Simulation summary

The (0001) surface of NiWN2 (P63/mmc) was studied in r²SCAN, where its vacuum work function equals 4.8 eV.

Within r²SCAN, the CaRh₂Si₂ (103) surface (I4/mmm, tetragonal) is found to have a vacuum work function of 4.0 eV.

the CaMg₂Pt (101) surface (Pnma, orthorhombic) was studied in r²SCAN, where its vacuum work function equals 2.6 eV.

The (101) surface of Ba3Bi2Zn2Sc2O5 (I4/mmm) was studied in r²SCAN, where its vacuum work function equals 1.7 eV.

The (111) surface of Mn6SiB2 (Immm) was studied in r²SCAN, where its vacuum work function equals 4.5 eV.

Within r²SCAN, the TaNb (113) surface (P4/nmm, tetragonal) is found to have a vacuum work function of 3.8 eV.

Within r²SCAN, the Sc₂Zr₃Si₃ (101̄2) surface (P6₃/mcm, hexagonal) is found to have a vacuum work function of 3.7 eV.

Within r2SCAN+rVV10, the In₄PbBi₃ (110) surface (I4/mcm, tetragonal) is found to have a vacuum work function of 4.2 eV.

The (010) surface of Ac3Pb4 (Cmcm) was studied in r2SCAN+rVV10, where its vacuum work function equals 3.1 eV.

Within r²SCAN, the W₂OsN (0001) surface (P6₃/mmc, hexagonal) is found to have a vacuum work function of 5.8 eV.

The (110) surface of NiGe2 (Pnnm) (no spin) was studied in r²SCAN, where its vacuum work function equals 4.6 eV.

Within r²SCAN, the LiMgB₃C₃ (0001) surface (R3̄c, rhombohedral) is found to have a vacuum work function of 3.2 eV.

Within r²SCAN, the LaIr₂Al₉ (112̄0) surface (P6/mmm, hexagonal) is found to have a vacuum work function of 4.0 eV.

Within r²SCAN, the MnFeSi (303̄2) surface (P6̄2m, hexagonal) is found to have a vacuum work function of 4.3 eV.

Within r²SCAN, the (21-30) surface of kotulskite (PdTe) (P63/mmc) is found to have a vacuum work function of 4.9 eV.

The (20-21) surface of ZrNb6Al5 (P6/mmm) was studied in r²SCAN, where its vacuum work function equals 4.2 eV.

the LiTa₂B₆ (101̄1) surface (P6/mmm, hexagonal) was studied in r²SCAN, where its vacuum work function equals 4.4 eV.

the La₂Cu₂Te (011̄2) surface (R3̄m, rhombohedral) was studied in r²SCAN, where its vacuum work function equals 3.5 eV.

Within r²SCAN, the (001) surface of AgAu2 (P2/m) is found to have a vacuum work function of 5.2 eV.

Within r²SCAN, the (110) surface of Ca3AlO (Pm-3m) is found to have a vacuum work function of 2.5 eV.

the AcSnGe (015) surface (Imma, orthorhombic) was studied in r²SCAN, where its vacuum work function equals 3.6 eV.

Within r²SCAN, the CuAg₃Zn₂ (112̄) surface (C2/m, monoclinic) is found to have a vacuum work function of 4.6 eV.

the HfCo₂Si₂ (105) surface (I4/mmm, tetragonal) (no spin) was studied in r²SCAN, where its vacuum work function equals 4.2 eV.

Within r²SCAN, the MnAl₂B (001) surface (Pmmn, orthorhombic) is found to have a vacuum work function of 4.4 eV.

Within r²SCAN, the (201) surface of Sr2Ni2GeP (P21) (no spin) is found to have a vacuum work function of 3.4 eV.

The (105) surface of Fe3Ga2 (I4/mmm) was studied in r²SCAN, where its vacuum work function equals 4.7 eV.

Within r²SCAN, the (02-21) surface of Y2RuIr3 (R-3m) is found to have a vacuum work function of 3.8 eV.

Within DFT-LDA, the (10-12) surface of La5Sn3Se (P63/mcm) is found to have a vacuum work function of 2.9 eV.

Within r²SCAN, the (103) surface of SrLa8Zr7N16 (P-1) is found to have a vacuum work function of 1.6 eV.

the Rh₃Ge₂ (011̄2) surface (P3̄m1, trigonal) was studied in r²SCAN, where its vacuum work function equals 4.8 eV.

The (311) surface of NbFe2 (Fd-3m) was studied in r²SCAN, where its vacuum work function equals 4.2 eV.

Within r2SCAN+rVV10, the Mn₂TaSe₆ (201̄) surface (C2/m, monoclinic) is found to have a vacuum work function of 5.2 eV.